a pair of neutral Br atoms in vacuum (lowest electronic state found, relative to the separate atoms) was studied in scalar-relativistic MP2 (remark: not checked against measurements), where its interatomic potential at 0.6 Å equals 1098.5 eV, its interatomic potential at 0.7 Å equals 614.0 eV, its interatomic potential at 0.8 Å equals 368.0 eV, its interatomic potential at 0.9 Å equals 233.6 eV, its interatomic potential at 1 Å equals 153.2 eV and its interatomic potential at 1.1 Å equals 101.3 eV.
Within scalar-relativistic ωB97M-V, a neutral Ne atom interacting with a neutral Br atom in vacuum (lowest electronic state found, relative to the separate atoms) (remark: not checked against measurements) is found to have an interatomic potential at 0.45 Å of 973.1 eV, an interatomic potential at 0.5 Å of 725.0 eV, an interatomic potential at 0.6 Å of 425.8 eV, an interatomic potential at 0.7 Å of 252.9 eV, an interatomic potential at 0.8 Å of 149.8 eV and an interatomic potential at 0.9 Å of 90.50 eV.
Within scalar-relativistic LDA, a neutral Ta atom interacting with a neutral Ir atom in vacuum (lowest electronic state found, relative to the separate atoms) (remark: not checked against measurements; lacks spin-orbit coupling, which matters here) is found to have an interatomic potential at 1.8 Å of -5.584 eV and an interatomic potential at 2 Å of -8.193 eV.
an isolated pair of neutral Ni and Os atoms (lowest electronic state found, relative to the separate atoms) was studied in scalar-relativistic CCSD(T) (remark: not checked against measurements), where its interatomic potential at 0.35 Å equals 7548.9 eV and its interatomic potential at 0.9 Å equals 239.8 eV.
a neutral V atom interacting with a neutral Kr atom in vacuum (lowest electronic state found, relative to the separate atoms) was studied in scalar-relativistic ωB97M-V (remark: not checked against measurements), where its interatomic potential at 2 Å equals 2.483 eV, its interatomic potential at 2.2 Å equals 1.124 eV, its interatomic potential at 2.4 Å equals 0.556 eV, its interatomic potential at 2.6 Å equals 0.324 eV, its interatomic potential at 2.8 Å equals 0.219 eV and its interatomic potential at 3 Å equals 0.155 eV.
Within scalar-relativistic CCSD(T), a neutral Mo atom interacting with a neutral Hf atom in vacuum (lowest electronic state found, relative to the separate atoms) (remark: not checked against measurements; lacks spin-orbit coupling, which matters here; less sure, as one determinant describes the pair poorly) is found to have an interatomic potential at 1.8 Å of 0.100 eV and an interatomic potential at 2.2 Å of -2.415 eV.
a neutral P atom interacting with a neutral Ga atom in vacuum (lowest electronic state found, relative to the separate atoms) was studied in scalar-relativistic CCSD(T) (remark: not checked against measurements), where its interatomic potential at 1.8 Å equals -0.143 eV and its interatomic potential at 2 Å equals -1.374 eV.
a neutral B atom interacting with a neutral Si atom in vacuum (lowest electronic state found, relative to the separate atoms) was studied in scalar-relativistic CCSD(T) (remark: not checked against measurements), where its interatomic potential at 0.3 Å equals 796.7 eV, its interatomic potential at 0.35 Å equals 563.2 eV, its interatomic potential at 0.4 Å equals 404.1 eV, its interatomic potential at 0.45 Å equals 294.6 eV, its interatomic potential at 0.5 Å equals 218.5 eV and its interatomic potential at 0.6 Å equals 126.8 eV.
a neutral C atom interacting with a neutral Rb atom in vacuum (lowest electronic state found, relative to the separate atoms) was studied in scalar-relativistic PBE0 (remark: not checked against measurements), where its interatomic potential at 0.125 Å equals 10425.7 eV, its interatomic potential at 0.15 Å equals 7515.2 eV, its interatomic potential at 0.2 Å equals 4341.3 eV, its interatomic potential at 0.25 Å equals 2801.2 eV, its interatomic potential at 0.3 Å equals 1913.3 eV and its interatomic potential at 0.35 Å equals 1322.0 eV.
Within scalar-relativistic PBE0, a neutral Ca atom interacting with a neutral Ni atom in vacuum (lowest electronic state found, relative to the separate atoms) (remark: not checked against measurements) is found to have an interatomic potential at 1.8 Å of -0.208 eV and an interatomic potential at 2 Å of -0.699 eV.
Within scalar-relativistic LDA, an isolated pair of neutral Ne and Zn atoms (lowest electronic state found, relative to the separate atoms) (remark: not checked against measurements) is found to have an interatomic potential at 1 Å of 46.33 eV, an interatomic potential at 1.1 Å of 28.07 eV, an interatomic potential at 1.2 Å of 17.22 eV, an interatomic potential at 1.3 Å of 10.76 eV, an interatomic potential at 1.4 Å of 6.880 eV and an interatomic potential at 1.5 Å of 4.500 eV.
Within scalar-relativistic LDA, a neutral Ar atom interacting with a neutral Hg atom in vacuum (lowest electronic state found, relative to the separate atoms) (remark: not checked against measurements) is found to have an interatomic potential at 3.5 Å of -0.050 eV.
Within scalar-relativistic Hartree-Fock, a neutral V atom interacting with a neutral Fe atom in vacuum (lowest electronic state found, relative to the separate atoms) (remark: not checked against measurements) is found to have an interatomic potential at 1.1 Å of 38.09 eV, an interatomic potential at 1.2 Å of 25.23 eV, an interatomic potential at 1.3 Å of 17.46 eV, an interatomic potential at 1.4 Å of 12.70 eV, an interatomic potential at 1.5 Å of 9.583 eV and an interatomic potential at 1.6 Å of 7.381 eV.
a neutral Tc atom interacting with a neutral Cs atom in vacuum (lowest electronic state found, relative to the separate atoms) was studied in scalar-relativistic CCSD(T) (remark: not checked against measurements), where its interatomic potential at 1.4 Å equals 52.59 eV, its interatomic potential at 1.5 Å equals 34.71 eV, its interatomic potential at 1.6 Å equals 22.70 eV, its interatomic potential at 1.8 Å equals 9.215 eV, its interatomic potential at 2 Å equals 3.636 eV and its interatomic potential at 2.2 Å equals 1.512 eV.
a neutral Sb atom interacting with a neutral Hg atom in vacuum (lowest electronic state found, relative to the separate atoms) was studied in scalar-relativistic MP2 (remark: not checked against measurements), where its interatomic potential at 0.9 Å equals 546.0 eV, its interatomic potential at 1 Å equals 348.9 eV, its interatomic potential at 1.1 Å equals 224.5 eV, its interatomic potential at 1.2 Å equals 145.5 eV, its interatomic potential at 1.3 Å equals 94.01 eV and its interatomic potential at 1.4 Å equals 60.94 eV.
Within scalar-relativistic MP2, a neutral Be atom interacting with a neutral Pb atom in vacuum (lowest electronic state found, relative to the separate atoms) (remark: not checked against measurements) is found to have an interatomic potential at 0.3 Å of 2165.0 eV, an interatomic potential at 0.35 Å of 1484.1 eV, an interatomic potential at 0.4 Å of 1046.3 eV, an interatomic potential at 0.45 Å of 759.8 eV, an interatomic potential at 0.5 Å of 567.5 eV and an interatomic potential at 0.6 Å of 337.7 eV.
Within scalar-relativistic ωB97M-V, a neutral Fe atom interacting with a neutral Hg atom in vacuum (lowest electronic state found, relative to the separate atoms) (remark: not checked against measurements) is found to have an interatomic potential at 0.35 Å of 7472.1 eV, an interatomic potential at 0.4 Å of 5076.8 eV, an interatomic potential at 0.45 Å of 3575.0 eV, an interatomic potential at 0.5 Å of 2585.7 eV, an interatomic potential at 0.6 Å of 1394.1 eV and an interatomic potential at 0.7 Å of 770.9 eV.
a neutral Ne atom interacting with a neutral Cl atom in vacuum (lowest electronic state found, relative to the separate atoms) was studied in scalar-relativistic LDA (remark: not checked against measurements), where its interatomic potential at 0.4 Å equals 812.7 eV, its interatomic potential at 0.45 Å equals 618.1 eV, its interatomic potential at 0.5 Å equals 475.1 eV, its interatomic potential at 0.6 Å equals 268.1 eV, its interatomic potential at 0.7 Å equals 152.5 eV and its interatomic potential at 0.8 Å equals 89.94 eV.
a neutral Mg atom interacting with a neutral Rb atom in vacuum (lowest electronic state found, relative to the separate atoms) was studied in scalar-relativistic PBE0 (remark: not checked against measurements), where its interatomic potential at 1.1 Å equals 67.38 eV, its interatomic potential at 1.2 Å equals 48.27 eV, its interatomic potential at 1.3 Å equals 34.58 eV, its interatomic potential at 1.4 Å equals 24.87 eV, its interatomic potential at 1.5 Å equals 18.05 eV and its interatomic potential at 1.6 Å equals 13.31 eV.
a neutral Sc atom interacting with a neutral Mn atom in vacuum (lowest electronic state found, relative to the separate atoms) was studied in scalar-relativistic ωB97M-V (remark: not checked against measurements), where its interatomic potential at 1.8 Å equals 1.481 eV and its interatomic potential at 2 Å equals 1.083 eV.
an isolated pair of neutral K and Bi atoms (lowest electronic state found, relative to the separate atoms) was studied in scalar-relativistic CCSD(T) (remark: not checked against measurements; lacks spin-orbit coupling, which matters here), where its interatomic potential at 1.1 Å equals 137.7 eV, its interatomic potential at 1.2 Å equals 95.28 eV, its interatomic potential at 1.3 Å equals 66.29 eV, its interatomic potential at 1.4 Å equals 46.22 eV, its interatomic potential at 1.5 Å equals 32.29 eV and its interatomic potential at 1.6 Å equals 22.64 eV.
Within scalar-relativistic PBE0, an isolated pair of neutral Zr and Pd atoms (lowest electronic state found, relative to the separate atoms) (remark: not checked against measurements) is found to have an interatomic potential at 2.2 Å of -2.715 eV.
a neutral Cd atom interacting with a neutral Pt atom in vacuum (lowest electronic state found, relative to the separate atoms) was studied in scalar-relativistic Hartree-Fock (remark: not checked against measurements; lacks spin-orbit coupling, which matters here), where its interatomic potential at 1.8 Å equals 10.06 eV, its interatomic potential at 2 Å equals 3.938 eV, its interatomic potential at 2.2 Å equals 1.180 eV and its interatomic potential at 2.4 Å equals 0.036 eV.
an isolated pair of neutral Sr and In atoms (lowest electronic state found, relative to the separate atoms) was studied in scalar-relativistic CCSD(T) (remark: not checked against measurements), where its interatomic potential at 1.5 Å equals 34.68 eV, its interatomic potential at 1.6 Å equals 24.77 eV, its interatomic potential at 1.8 Å equals 12.96 eV, its interatomic potential at 2 Å equals 6.895 eV, its interatomic potential at 2.2 Å equals 3.620 eV and its interatomic potential at 2.4 Å equals 1.822 eV.